thermal (non-plasma) ALD process for NiSi₂ on Si-terminated NiSi₂(111) with sequential bis(ethylcyclopentadienyl)nickel and SiH₄ exposures, doses: 10 Pa for 2 s then 100 Pa for 10 s, with 5 s purges
functional: a mean-field microkinetic model on optB88-vdW//rev-vdW-DF2 (worse than guessing on published processes)
remark: this model missed its lab check; growth from the precursor alone may be false; the model has no sink for the precursor's carbon, so any that stays limits growth; saturation is unsure, as dense layers rebuild the surface; no growth of NiSi2; that may be false, as this functional puts deposition too far uphill; not yet steady; deposition starts late, within 200 more cycles
net Ni growth per cycle at 100 °C: 0.026 atoms/nm²
net Si growth per cycle at 100 °C: 0.00 atoms/nm²

thermal ALD of Ni on Ni(111) from Ni(Me-amd)2, then NH3, then H2, doses: 10 Pa for 2 s then 100 Pa for 10 s then 100 Pa for 10 s, with 5 s purges, Me-amd: N,N'-dimethylacetamidinate
functional: a mean-field microkinetic model on rev-vdW-DF2 (worse than guessing on published processes)
remark: this model missed its lab check; the model has no sink for the precursor's carbon, so any that stays limits growth; self-limited growth
net Ni growth per cycle at 300 °C: 1.2 atoms/nm²
net Ni growth per cycle at 400 °C: 2.5 atoms/nm²

thermal ALD of NiSi on Ni/Si-terminated NiSi(010) (axes b < a < c) from Ni(CO)4, then SiCl4, then H2, doses: 10 Pa for 2 s then 100 Pa for 10 s then 100 Pa for 10 s, with 5 s purges
functional: a mean-field microkinetic model on optB88-vdW//rev-vdW-DF2 (worse than guessing on published processes)
remark: this model missed its lab check; growth from the precursor alone may be false; the model has no sink for the precursor's carbon, so any that stays limits growth; saturation is unsure, as dense layers rebuild the surface; unlimited, CVD-like growth from an endless supply of gas, off the film's composition, with solid C favoured
net Ni growth per cycle at 200 °C: 200 atoms/nm²
net Si growth per cycle at 200 °C: 0.00 atoms/nm²
net Ni growth per cycle at 300 °C: 2500 atoms/nm²
net Si growth per cycle at 300 °C: 0.0096 atoms/nm²
net Ni growth per cycle at 400 °C: 20000 atoms/nm²
net Si growth per cycle at 400 °C: 0.38 atoms/nm²